First-principles data

HISS+SOC gives Ga1 In2 La3 (P$\bar{3}$m1) a calculated E$_{gap}$ of 0.00 eV.
PBEsol0 predicts that Be1 Hg3 S3 Te1 (Amm2) has a calculated E$_{gap}$ of 1.39 eV.
GGA-PBEsol gives V2SnO6 (P-31m) (no spin) a calculated E$_{gap}$ of 0.00 eV.
HSE gives Na2 Sc1 Te4 Y1 (P2/m) a calculated E$_{gap}$ of 1.63 eV.
HSE gives Fe2 Mn1 Pd1 (Fm$\bar{3}$m) (under 15 GPa) a calculated E$_{gap}$ of 0.00 eV.
rev-vdW-DF2 predicts that Mo2 Se8 V1 W1 (Imm2) has a calculated E$_{gap}$ of 0.00 eV.
r²SCAN predicts that B2 Ca1 Se4 (Cccm) (cell parameters taken from CaB$_2$S$_4$) has a calculated E$_{gap}$ of 1.38 eV.
GGA-PBEsol gives Y6AgIn5 (Cmmm) (+0.8% uniaxial strain along [001]) a calculated E$_{gap}$ of 0.00 eV.
TPSS gives C1 Mo1 N1 Ti1 (R3m) a calculated E$_{gap}$ of 0.00 eV.
GGA-PBEsol predicts that rock-salt NaCl (Fm$\bar{3}$m) (+1.5% (110) biaxial strain) has a calculated E$_{gap}$ of 4.87 eV. When unstrained NaCl (rock-salt, Fm-3m) is measured, the band gap is 8.5 eV (approximate).
GGA-PBEsol gives Co4 Cu5 Ni1 (P2/m) (cell parameters taken from Co$_4$Pt$_5$Ni) a calculated E$_{gap}$ of 0.00 eV.
HSE predicts that Ni2 Se3 (P2$_1$/m) (cell parameters taken from Ti$_2$Se$_3$) has a calculated E$_{gap}$ of 0.00 eV.